We ran transition-state theory on rev-vdW-DF2//r2SCAN+rVV10 on the reaction HfCp(NMe2)3 → Hf(C5H5)(NMe2)2* + NMe2* (HfCp(NMe2)3 = (cyclopentadienyl)tris(dimethylamido)hafnium) at a full inhibitor layer of aniline (bound by aniline → C6H6N* + ½ H2; 2.7 per nm²) on bare W(110) slab (1.48 nm² cell, gas at 10 Pa) (remark: not checked against measurements; a structure isn't fully relaxed; from a constrained structure, not a true saddle; the final products' energy is unknown; with estimated vibrations) and found that its log10 of the net rate per site in s⁻¹, ignoring competing reactions (150 °C) is -43.2, its log10 of the net rate per site in s⁻¹, ignoring competing reactions (250 °C) is -36.3 and its log10 of the net rate per site in s⁻¹, ignoring competing reactions (350 °C) is -31.6.
We ran r2SCAN+rVV10 on tetrakis(dimethylamido)hafnium adsorbed on a full inhibitor layer of aniline (bound by aniline → C6H6N* + H*; 1.7 per nm²), less one molecule per cell, on amorphous HfO2 with no terminating surface groups (1.19 nm² cell) (remark: one patch of a glass that a learned potential made; the reference layer relaxed to a lower form) and found that its shortest distance from the molecule's N to the surface's Hf is 2.22 Å, its shortest distance from the molecule's Hf to the surface's O is 2.18 Å, its height of the precursor's Hf above the undisturbed layer's top heavy atom is -1.0 Å and its net Bader charge of the adsorbed molecule is 0.15 e.
When the reaction Al(iBu)3 → C12H26Al* + H* (by C-H scission; Al(iBu)3 = triisobutylaluminium) at a full inhibitor layer of butanethiol (bound by BuSH → C4H9S* + ½ H2; 5.7 per nm²), less one molecule per cell, on bare Ru(0001) slab (1.57 nm² cell) is calculated with rev-vdW-DF2//r2SCAN+rVV10 (remark: not checked against measurements), the reaction energy (from the separated reactants to the adsorbed products) is 0.16 eV.
We ran rev-vdW-DF2//r2SCAN+rVV10 on H2 adsorbed on a full inhibitor layer of 1,3-dimethylimidazol-2-ylidene (bound by IMe → C5H7N2* + ½ H2; 3.4 per nm²) on bare Cu(111) slab (1.48 nm² cell) (remark: r2SCAN+rVV10 missed its lab check on layers' densities and losses) and found that its molecular adsorption energy (negative if bound) is -0.06 eV.
When the reaction [C3H7O]* + MoO2Cl2 → Cl* + [C3H7O]MoO2Cl at a full inhibitor layer of isopropanol (bound by iPrOH → C3H7O* + ½ H2; 5.0 per nm²), less one molecule per cell, on clean (100)-oriented TiN surface (1.78 nm² cell, gas at 10 Pa) is calculated with transition-state theory on rev-vdW-DF2//r2SCAN+rVV10 (remark: not checked against measurements; in the adsorbed product the ligand only bridges to the surface; with estimated vibrations), the log10 of the net rate per site in s⁻¹, ignoring competing reactions (250 °C) is 4.0, the log10 of the net rate per site in s⁻¹, ignoring competing reactions (400 °C) is 2.9 and the log10 of the net rate per site in s⁻¹, ignoring competing reactions (550 °C) is 2.0.
We ran transition-state theory on ωB97M-V//r2SCAN+rVV10 on the reaction O-H* + Ru(acac)2(CO)2 → O-Ru(acac)(CO)2* + Hacac (Ru(acac)2(CO)2 = bis(acetylacetonato)dicarbonylruthenium) at a full inhibitor layer of (dimethylamino)trimethylsilane (bound by SiMe3(NMe2) + H* → SiC3H9* + C2H7N; 0.7 per nm²) on SiOCH, modeled as methylated amorphous SiO2 with 2.8 Si-CH3 and 1.4 OH per nm² (1.45 nm² cell, gas at 10 Pa) (remark: not checked against measurements; from a constrained structure, not a true saddle; one patch of a glass that a learned potential made; the slab may have a lower form; the top may be a constrained point on the way into the layer; with estimated vibrations) and found that its Arrhenius activation energy of the reaction from the adsorbed state (250 °C) is 1.61 eV, its log10 of the rate constant of the reaction from the adsorbed state in s⁻¹ (250 °C) is -3.8, its log10 of the reverse rate constant in s⁻¹ (250 °C) is 9.1 and its log10 of the reaction probability per collision (250 °C) is -16.1.